Relaxed structures from a DFT study of SiH2Cl adsorbed on Si-terminated NiSi2(111) precovered with 8.7 Cl per nm²

They can include metastable forms and reference structures, such as a clean host or a free molecule. Learned potentials proposed many of the starting structures, and made any amorphous part.

A slab (Cl11H2Ni36Si73), relaxed in rev-vdW-DF2 with the first 54 atoms held:
122
Lattice="11.5344 0 0 -5.7672 9.9891 0 0 0 27.5" pbc="T T F"
Si 0 2.22 6
Si 3.845 2.22 6
Si 7.69 2.22 6
Si -1.922 5.55 6
Si 1.922 5.55 6
Si 5.767 5.55 6
Si -3.845 8.879 6
Si 0 8.879 6
Si 3.845 8.879 6
Ni 1.922 1.11 6.785
Ni 5.767 1.11 6.785
Ni 9.612 1.11 6.785
Ni 0 4.44 6.785
Ni 3.845 4.44 6.785
Ni 7.69 4.44 6.785
Ni -1.922 7.769 6.785
Ni 1.922 7.769 6.785
Ni 5.767 7.769 6.785
Si 0 0 7.57
Si 3.845 0 7.57
Si 7.69 0 7.57
Si -1.922 3.33 7.57
Si 1.922 3.33 7.57
Si 5.767 3.33 7.57
Si -3.845 6.659 7.57
Si 0 6.659 7.57
Si 3.845 6.659 7.57
Si 1.922 1.11 9.139
Si 5.767 1.11 9.139
Si 9.612 1.11 9.139
Si 0 4.44 9.139
Si 3.845 4.44 9.139
Si 7.69 4.44 9.139
Si -1.922 7.769 9.139
Si 1.922 7.769 9.139
Si 5.767 7.769 9.139
Ni 0 0 9.924
Ni 3.845 0 9.924
Ni 7.69 0 9.924
Ni -1.922 3.33 9.924
Ni 1.922 3.33 9.924
Ni 5.767 3.33 9.924
Ni -3.845 6.659 9.924
Ni 0 6.659 9.924
Ni 3.845 6.659 9.924
Si 0 2.22 10.709
Si 3.845 2.22 10.709
Si 7.69 2.22 10.709
Si -1.922 5.55 10.709
Si 1.922 5.55 10.709
Si 5.767 5.55 10.709
Si -3.845 8.879 10.709
Si 0 8.879 10.709
Si 3.845 8.879 10.709
Si 1.956 3.319 12.304
Si 5.804 3.309 12.293
Si 9.625 3.295 12.289
Si -3.803 6.631 12.293
Si 0.04 6.634 12.269
Si 3.895 6.656 12.281
Si -5.741 9.97 12.304
Si -1.882 9.978 12.293
Si 1.93 9.965 12.28
Ni -1.878 5.511 13.027
Ni 1.988 5.559 12.996
Ni 0.02 8.834 13.023
Ni 0.003 2.206 13.063
Ni 3.903 2.207 13.061
Ni 7.704 2.179 13.054
Ni 5.824 5.523 13.053
Ni -3.79 8.841 13.058
Ni 3.846 8.878 13.051
Si 1.959 1.098 13.752
Si 3.89 4.431 13.846
Si 7.747 4.395 13.83
Si 0.069 4.45 13.837
Si 5.77 7.761 13.774
Si 5.805 1.042 13.911
Si 9.62 1.093 13.92
Si -1.875 7.719 13.885
Si 1.942 7.769 13.932
Si -1.832 5.532 15.433
Si 2.054 5.577 15.36
Si -0.006 8.762 15.412
Si 7.695 2.13 15.491
Si 3.957 2.228 15.522
Si 0.079 2.275 15.509
Si 5.827 5.508 15.494
Si -3.819 8.875 15.492
Si 3.807 8.894 15.508
Ni 1.994 1.135 15.971
Ni 5.763 7.769 15.992
Ni 7.768 4.37 16.072
Ni 0.176 4.518 16.096
Ni 3.917 4.455 16.127
Ni 5.803 0.979 16.2
Ni 9.723 1.174 16.193
Ni -1.983 7.735 16.167
Ni 1.907 7.742 16.268
Si 3.808 0.025 16.931
Si 2.019 3.321 16.937
Si -1.752 3.474 16.928
Si 7.599 6.6 16.885
Si -5.638 9.977 16.866
Si 5.854 3.281 17.007
Si 3.9 6.694 17
Si 0.668 6.252 17.572
Si 1.349 9.606 17.601
Cl -1.185 7.111 18.231
Cl 8.834 0.768 18.262
Cl -5.519 9.922 18.93
Cl 1.999 2.863 18.96
Cl -1.521 3.637 18.985
Cl 7.392 6.457 18.952
Cl 4.154 7.123 19.019
Cl -2.311 9.914 18.971
Si 5.512 3.297 19.385
Cl 1.287 5.856 19.512
Cl 0.809 9.28 19.598
H 4.681 2.104 19.658
H 4.83 4.572 19.72
Cl 7.176 3.119 20.587

A slab (Cl11H2Ni36Si73), relaxed in rev-vdW-DF2 with the first 54 atoms held:
122
Lattice="11.5344 0 0 -5.7672 9.9891 0 0 0 27.5" pbc="T T F"
Si 0 2.22 6
Si 3.845 2.22 6
Si 7.69 2.22 6
Si -1.922 5.55 6
Si 1.922 5.55 6
Si 5.767 5.55 6
Si -3.845 8.879 6
Si 0 8.879 6
Si 3.845 8.879 6
Ni 1.922 1.11 6.785
Ni 5.767 1.11 6.785
Ni 9.612 1.11 6.785
Ni 0 4.44 6.785
Ni 3.845 4.44 6.785
Ni 7.69 4.44 6.785
Ni -1.922 7.769 6.785
Ni 1.922 7.769 6.785
Ni 5.767 7.769 6.785
Si 0 0 7.57
Si 3.845 0 7.57
Si 7.69 0 7.57
Si -1.922 3.33 7.57
Si 1.922 3.33 7.57
Si 5.767 3.33 7.57
Si -3.845 6.659 7.57
Si 0 6.659 7.57
Si 3.845 6.659 7.57
Si 1.922 1.11 9.139
Si 5.767 1.11 9.139
Si 9.612 1.11 9.139
Si 0 4.44 9.139
Si 3.845 4.44 9.139
Si 7.69 4.44 9.139
Si -1.922 7.769 9.139
Si 1.922 7.769 9.139
Si 5.767 7.769 9.139
Ni 0 0 9.924
Ni 3.845 0 9.924
Ni 7.69 0 9.924
Ni -1.922 3.33 9.924
Ni 1.922 3.33 9.924
Ni 5.767 3.33 9.924
Ni -3.845 6.659 9.924
Ni 0 6.659 9.924
Ni 3.845 6.659 9.924
Si 0 2.22 10.709
Si 3.845 2.22 10.709
Si 7.69 2.22 10.709
Si -1.922 5.55 10.709
Si 1.922 5.55 10.709
Si 5.767 5.55 10.709
Si -3.845 8.879 10.709
Si 0 8.879 10.709
Si 3.845 8.879 10.709
Si 7.716 0.001 12.271
Si -1.876 3.32 12.284
Si 1.944 3.307 12.305
Si 5.797 3.314 12.307
Si 3.886 6.649 12.289
Si -3.812 6.654 12.291
Si 0.027 6.666 12.291
Si -1.917 9.971 12.289
Si 5.78 9.957 12.28
Ni 7.751 2.223 12.996
Ni 0.02 8.889 13.027
Ni 3.848 8.86 13.018
Ni 0.026 2.167 13.057
Ni 3.857 2.18 13.067
Ni -1.882 5.556 13.052
Ni 1.946 5.56 13.055
Ni 5.818 5.556 13.065
Ni -3.842 8.858 13.051
Si 5.834 1.114 13.847
Si 0.027 4.395 13.766
Si 3.884 4.428 13.751
Si 7.737 4.428 13.845
Si -1.903 7.79 13.823
Si 1.944 1.064 13.925
Si 9.646 1.067 13.92
Si 1.935 7.779 13.881
Si 5.763 7.782 13.916
Si 7.815 2.233 15.361
Si 3.792 8.844 15.404
Si 0.079 8.891 15.434
Si 0.04 2.086 15.508
Si 3.976 2.18 15.52
Si -1.863 5.527 15.488
Si 1.988 5.492 15.491
Si 5.888 5.558 15.523
Si -3.86 8.835 15.495
Ni 0.06 4.341 15.985
Ni 3.96 4.411 15.97
Ni 5.957 1.144 16.112
Ni 7.802 4.404 16.122
Ni -1.884 7.777 16.061
Ni 9.619 1.017 16.25
Ni 2.086 1.079 16.197
Ni 1.915 7.653 16.163
Ni 5.728 7.779 16.206
Si 5.862 3.346 16.945
Si 2.041 3.357 16.856
Si -0.04 6.529 16.867
Si 3.901 6.54 16.935
Si -1.665 9.965 16.945
Si -1.814 3.26 16.979
Si -3.781 6.634 17.006
Si 7.711 0.705 17.568
Si 5.18 9.61 17.593
Cl 1.75 8.661 18.227
Cl 1.259 0.548 18.261
Cl 2.09 3.495 18.92
Cl -0.255 6.389 18.93
Cl 4.325 0.042 19.02
Cl -1.252 3.223 18.971
Cl 5.516 3.656 18.963
Cl 3.637 6.304 18.977
Si 7.537 6.89 19.385
Cl 7.672 1.463 19.495
Cl 4.594 9.369 19.594
H 6.083 6.903 19.653
H -3.339 8.171 19.744
Cl 8.331 5.407 20.576

A slab (Cl11H2Ni36Si73), relaxed in rev-vdW-DF2 with the first 54 atoms held:
122
Lattice="11.5344 0 0 -5.7672 9.9891 0 0 0 27.5" pbc="T T F"
Si 0 2.22 6
Si 3.845 2.22 6
Si 7.69 2.22 6
Si -1.922 5.55 6
Si 1.922 5.55 6
Si 5.767 5.55 6
Si -3.845 8.879 6
Si 0 8.879 6
Si 3.845 8.879 6
Ni 1.922 1.11 6.785
Ni 5.767 1.11 6.785
Ni 9.612 1.11 6.785
Ni 0 4.44 6.785
Ni 3.845 4.44 6.785
Ni 7.69 4.44 6.785
Ni -1.922 7.769 6.785
Ni 1.922 7.769 6.785
Ni 5.767 7.769 6.785
Si 0 0 7.57
Si 3.845 0 7.57
Si 7.69 0 7.57
Si -1.922 3.33 7.57
Si 1.922 3.33 7.57
Si 5.767 3.33 7.57
Si -3.845 6.659 7.57
Si 0 6.659 7.57
Si 3.845 6.659 7.57
Si 1.922 1.11 9.139
Si 5.767 1.11 9.139
Si 9.612 1.11 9.139
Si 0 4.44 9.139
Si 3.845 4.44 9.139
Si 7.69 4.44 9.139
Si -1.922 7.769 9.139
Si 1.922 7.769 9.139
Si 5.767 7.769 9.139
Ni 0 0 9.924
Ni 3.845 0 9.924
Ni 7.69 0 9.924
Ni -1.922 3.33 9.924
Ni 1.922 3.33 9.924
Ni 5.767 3.33 9.924
Ni -3.845 6.659 9.924
Ni 0 6.659 9.924
Ni 3.845 6.659 9.924
Si 0 2.22 10.709
Si 3.845 2.22 10.709
Si 7.69 2.22 10.709
Si -1.922 5.55 10.709
Si 1.922 5.55 10.709
Si 5.767 5.55 10.709
Si -3.845 8.879 10.709
Si 0 8.879 10.709
Si 3.845 8.879 10.709
Si -1.896 3.301 12.306
Si 1.948 3.303 12.309
Si 5.778 3.308 12.285
Si -3.822 6.655 12.293
Si 0.025 6.653 12.285
Si 3.873 6.658 12.291
Si -5.724 9.968 12.291
Si -1.886 9.963 12.276
Si 1.959 9.976 12.268
Ni 3.875 2.169 13.05
Ni 7.693 2.196 13.005
Ni 5.787 5.545 13.039
Ni -1.904 5.552 13.04
Ni -3.793 8.863 13.048
Ni 0.054 8.869 13.014
Ni 0.033 2.172 13.081
Ni 1.955 5.556 13.05
Ni 3.887 8.877 13.05
Si 0.018 4.424 13.752
Si 3.876 4.393 13.773
Si 7.708 4.417 13.805
Si 5.811 7.775 13.824
Si 1.964 1.07 13.918
Si 5.787 1.069 13.935
Si 9.604 1.095 13.886
Si -1.859 7.783 13.897
Si 1.965 7.775 13.886
Si 7.659 2.207 15.38
Si 0.13 8.851 15.394
Si -0.06 2.144 15.541
Si 3.887 2.095 15.504
Si -1.933 5.547 15.483
Si 1.935 5.479 15.48
Si 5.796 5.506 15.481
Si -3.751 8.862 15.49
Si 3.869 8.861 15.473
Ni 3.873 4.345 15.993
Ni -0.03 4.385 15.972
Ni 7.687 4.393 16.058
Ni 5.841 7.742 16.06
Ni 1.853 1.101 16.189
Ni 9.507 1.101 16.179
Ni 1.998 7.63 16.163
Ni -1.806 7.784 16.174
Ni 5.827 1.023 16.274
Si 9.594 3.341 16.937
Si 1.897 3.373 16.861
Si -0.007 6.519 16.935
Si 3.971 6.522 16.88
Si -3.776 6.625 16.945
Si 5.765 3.291 16.977
Si 5.65 9.914 16.996
Si 7.707 0.671 17.587
Si -1.283 9.58 17.615
Cl 2.033 8.608 18.226
Cl 2.658 0.609 18.256
Cl 1.894 3.579 18.925
Cl 5.39 3.463 19.007
Cl -1.712 3.654 18.967
Cl 0.097 6.285 18.986
Cl -3.73 6.527 19.006
Cl 4.173 6.489 18.951
Si 11.177 0.08 19.399
Cl 7.707 1.39 19.535
Cl -0.785 9.311 19.632
H -0.19 1.53 19.669
H 4.052 9.568 19.698
Cl -4.875 9.087 20.718

A slab (Cl10Ni36Si72), relaxed in rev-vdW-DF2 with the first 54 atoms held:
118
Lattice="11.5344 0 0 -5.7672 9.9891 0 0 0 27.5" pbc="T T F"
Si 0 2.22 6
Si 3.845 2.22 6
Si 7.69 2.22 6
Si -1.922 5.55 6
Si 1.922 5.55 6
Si 5.767 5.55 6
Si -3.845 8.879 6
Si 0 8.879 6
Si 3.845 8.879 6
Ni 1.922 1.11 6.785
Ni 5.767 1.11 6.785
Ni 9.612 1.11 6.785
Ni 0 4.44 6.785
Ni 3.845 4.44 6.785
Ni 7.69 4.44 6.785
Ni -1.922 7.769 6.785
Ni 1.922 7.769 6.785
Ni 5.767 7.769 6.785
Si 0 0 7.57
Si 3.845 0 7.57
Si 7.69 0 7.57
Si -1.922 3.33 7.57
Si 1.922 3.33 7.57
Si 5.767 3.33 7.57
Si -3.845 6.659 7.57
Si 0 6.659 7.57
Si 3.845 6.659 7.57
Si 1.922 1.11 9.139
Si 5.767 1.11 9.139
Si 9.612 1.11 9.139
Si 0 4.44 9.139
Si 3.845 4.44 9.139
Si 7.69 4.44 9.139
Si -1.922 7.769 9.139
Si 1.922 7.769 9.139
Si 5.767 7.769 9.139
Ni 0 0 9.924
Ni 3.845 0 9.924
Ni 7.69 0 9.924
Ni -1.922 3.33 9.924
Ni 1.922 3.33 9.924
Ni 5.767 3.33 9.924
Ni -3.845 6.659 9.924
Ni 0 6.659 9.924
Ni 3.845 6.659 9.924
Si 0 2.22 10.709
Si 3.845 2.22 10.709
Si 7.69 2.22 10.709
Si -1.922 5.55 10.709
Si 1.922 5.55 10.709
Si 5.767 5.55 10.709
Si -3.845 8.879 10.709
Si 0 8.879 10.709
Si 3.845 8.879 10.709
Si -1.907 3.302 12.285
Si 1.953 3.322 12.304
Si 5.806 3.312 12.28
Si -3.808 6.635 12.289
Si 0.032 6.639 12.274
Si 3.885 6.659 12.28
Si -5.744 9.975 12.307
Si -1.884 9.977 12.29
Si 1.932 9.969 12.275
Ni 7.708 2.182 13.047
Ni -1.888 5.517 13.035
Ni 5.815 5.528 13.04
Ni 1.977 5.558 13.008
Ni 0.02 8.843 13.032
Ni 0.005 2.209 13.069
Ni 3.905 2.208 13.05
Ni -3.8 8.847 13.061
Ni 3.849 8.882 13.059
Si 1.963 1.106 13.756
Si 3.886 4.432 13.848
Si 5.769 7.756 13.781
Si 5.812 1.05 13.924
Si 9.617 1.102 13.936
Si 7.738 4.396 13.85
Si 0.054 4.455 13.86
Si -1.879 7.728 13.893
Si 1.938 7.769 13.943
Si -1.845 5.556 15.444
Si 2.044 5.572 15.383
Si -0.007 8.779 15.425
Si 7.707 2.15 15.466
Si 3.949 2.218 15.479
Si 0.071 2.294 15.524
Si 5.814 5.521 15.453
Si -3.841 8.885 15.498
Si 3.796 8.906 15.521
Ni 1.984 1.146 15.976
Ni 5.742 7.769 16.003
Ni 3.918 4.436 16.132
Ni 7.747 4.39 16.098
Ni 0.15 4.531 16.13
Ni 5.817 1.004 16.229
Ni 9.728 1.196 16.211
Ni -2.002 7.771 16.177
Ni 1.904 7.741 16.283
Si 3.811 0.065 16.941
Si 7.58 6.607 16.904
Si -5.644 9.984 16.869
Si 2.014 3.324 16.953
Si 5.834 3.294 16.963
Si -1.784 3.501 16.971
Si 3.895 6.666 17.003
Si 0.638 6.271 17.597
Si 1.368 9.611 17.612
Cl -1.207 7.179 18.231
Cl 8.863 0.751 18.277
Cl -5.477 9.867 18.929
Cl 3.57 0.099 18.994
Cl 2.012 2.921 18.981
Cl -1.716 3.682 19.046
Cl 7.402 6.497 18.972
Cl 4.157 6.911 19.045
Cl 1.192 5.878 19.555
Cl 0.849 9.273 19.611
